Calculated properties

We ran DFT-r2SCAN on NpOS(100) in P4/nmm (film thickness 9.4 Å) (remark: doubtful: it includes the strain energy of another functional's geometry) and found that its surface energy is 0.72 J/m².
When TlFeS2(100) in C2/m (film thickness 15.1 Å) is calculated with DFT-HSE06 (remark: not the ground state; doubtful: it includes the strain energy of another functional's geometry), the surface energy is 0.09 J/m².
We ran r2SCAN+D3(BJ)-ATM on the (110) surface of Rb2Cd2SSe2 in C2/m (4.1 Å film) and found that its surface energy is 0.38 J/m².
We ran DFT (LDA) on AgAsO3(11-20) in R-3 (film thickness 9.8 Å) (remark: doubtful: it includes the strain energy of another functional's geometry) and found that its surface energy is 0.79 J/m².
We ran DFT-PBEsol on SrCaNF(11-20) in R3m (film thickness 9.0 Å) and found that its surface energy is 1.07 J/m².
We ran DFT (LDA) on KLi2SbSe4(100) in I-42m (film thickness 7.0 Å) (remark: doubtful: it includes the strain energy of another functional's geometry) and found that its surface energy is 0.35 J/m².
We ran TM on AuSn(100) in Pnma (film thickness 17.3 Å) (remark: doubtful: it includes the strain energy of another functional's geometry) and found that its surface energy is 0.89 J/m².
We ran BLYP on HgSn3SbAs(100) in P21/m (film thickness 8.7 Å) (remark: doubtful: it includes the strain energy of another functional's geometry) and found that its surface energy is -0.03 J/m².